Computed values

| Compound | Space group | System | Theory | Remark | Result |
|---|---|---|---|---|---|
| zincblende boron nitride | - | W atom occupying a B lattice site, net charge: +1, number of unpaired electrons: 2 | r²SCAN | - | W-N bond length (4 nearest N atoms) 1.88 Å; W–N stretching force constant for the 4 nearest N neighbors 30.0 eV/Å² |
| clean Cu(111) + 4.6 F/nm² | - | recoil ejection of F from the surface, T = 0 K, cell area A = 0.66 nm², E_recoil = 4.279 eV, outward and ⊥ surface, outermost F bound to 3 substrate Cu atoms, single trajectory | r²SCAN molecular dynamics | the fragment may still share charge with the slab where its flight was stopped | atomic-sphere magnetic moment of the F at t = 8.35 fs 0.00 μB; atomic-sphere magnetic moment of the F at t = 18.13 fs 0.00 μB; atomic-sphere magnetic moment of the F at t = 28.1 fs 0.00 μB; atomic-sphere magnetic moment of the F at t = 42.79 fs 0.42 μB |
| the reaction AlH(EtCp)* → Al(EtCp)* + H* on Al-terminated RuAl(100) | - | - | harmonic transition-state theory on rev-vdW-DF2 | this method missed its lab check on barriers | log10 of the forward rate constant in s⁻¹ at 200 °C 6.6; log10 of the forward rate constant in s⁻¹ at 300 °C 7.8; log10 of the forward rate constant in s⁻¹ at 400 °C 8.7; log10 of the site-normalized backward rate constant in s⁻¹ at unit coverages, 300 °C 13.1 |
| Ti8C5 | R-3m | r2SCAN structure | LAK | - | Sharvin conductance per unit area through the (0001) plane 0.223 ×10¹⁵ S/m²; Sharvin conductance per unit area through the (10-10) plane 0.244 ×10¹⁵ S/m²; Sharvin conductance per unit area through the (11-20) plane 0.237 ×10¹⁵ S/m²; Sharvin conductance per unit area through the (10-11) plane 0.245 ×10¹⁵ S/m² |